[r²SCAN] MgCdO2 in Pna21, No. 33: energy of formation = -2.0 eV per atom
[r²SCAN] Mn2Ir3PdAu in Cmmm, No. 65: energy of formation = -0.3 eV per atom
[r²SCAN] Mn5Co3B32 in P2/m, No. 10: energy of formation = -0.2 eV per atom
[GGA-PBEsol] MoPt2-type WPt2: energy of formation = -0.4 eV per atom